- reconstructed OH-terminated amorphous InGaZnO₄ after substitution of OH by Cl at an areal density of 3.4 nm⁻², recoil ejection of InCl from the surface, InCl given 14.02 eV along the outward surface normal as one unit, bound by 4 In-O bonds, In 1.89 Å beneath the top atom, 1.16 nm² cell, T = 0 K, one MD run, leaving fragment counted as the kicked atoms and any ligands that stayed on them, without those that detached: r2SCAN molecular dynamics (remark: a learned potential made the glass) peak force opposing the fragment's departure 4.44 eV/Å, vertical rise of the escaping fragment at the force maximum 2.20 Å
- rearranged form of bare β-Ga2O3(010), then modified (O replaced by 2 Cl: 0.7 per nm²), recoil ejection of GaCl from the surface, GaCl (bridging ligands included) given a 10.31 eV kick normal to and out of the surface, 3 Ga-O and 1 Cl-Ga bonds to the surface, Ga lying 0.93 Å below the top atom, 1.37 nm² lateral cell, 0 K, one MD run, desorbing fragment = kicked atoms with retained ligands, minus any fragments that broke loose: r2SCAN molecular dynamics peak force opposing the fragment's departure 5.13 eV/Å, vertical rise of the escaping fragment at the force maximum 0.89 Å
- (1̄11) facet of monoclinic HfO₂ with an added HF loading of 0.8 per nm² on the formerly bare surface, recoil ejection of HfF from the surface, HfF (bridging ligands included) given a 16.88 eV kick normal to and out of the surface, 6 Hf-O and 1 F-Hf bonds to the surface, Hf lying 1.71 Å below the top atom, 1.31 nm² lateral cell, 0 K, one MD run, desorbing fragment = kicked atoms with retained ligands, minus any fragments that broke loose: r2SCAN molecular dynamics (remark: may be off, as the trajectory didn't conserve energy well) peak force opposing the fragment's departure 6.93 eV/Å, vertical rise of the escaping fragment at the force maximum 0.91 Å
- H-capped Si(111) (one H per first-layer Si) functionalized with 7.8 I per nm² by displacement of H, recoil ejection of SiI from the surface, kick along the outward normal to the group SiI as a whole, which has 3 Si-Si bonds to the surface and whose Si lies 2.45 Å below the highest atom, 1.15 nm² cell at 0 K, one trajectory after a recoil of 29.07 eV, the departing fragment being the kicked atoms with any ligands that hung on them, less any that have broken away: r2SCAN molecular dynamics peak force opposing the fragment's departure 3.99 eV/Å, vertical rise of the escaping fragment at the force maximum 1.05 Å
- Si₀.₅Ge₀.₅(100)-2×1:H (one per dimer atom) + O (1.6 per nm²), recoil ejection of SiO2 from the surface, kick along the outward normal to the group SiO2 as a whole with ligands that it shared with its neighbours, which has 1 Si-Si, 1 Si-Ge and 2 O-Si bonds to the surface and whose Si lies 2.70 Å below the highest atom, 1.22 nm² cell at 0 K, one trajectory after a recoil of 13.35 eV, the departing fragment being the kicked atoms with any ligands that hung on them, less any that have broken away: r2SCAN molecular dynamics peak force opposing the fragment's departure 6.89 eV/Å, vertical rise of the escaping fragment at the force maximum 0.69 Å
- fluorinated alpha-Al₂O₃ (11̄02) bearing 8.2 on-top F/nm² and 8.2 bridge-bonded F/nm², recoil ejection of AlF from the surface, AlF (bridging ligands included) given a 21.16 eV kick normal to and out of the surface, 5 Al-O and 2 F-Al bonds to the surface, Al lying 3.19 Å below the top atom, 1.22 nm² lateral cell, 0 K, one MD run, desorbing fragment = kicked atoms with retained ligands, minus any fragments that broke loose: r2SCAN molecular dynamics peak force opposing the fragment's departure 10.47 eV/Å, vertical rise of the escaping fragment at the force maximum 0.80 Å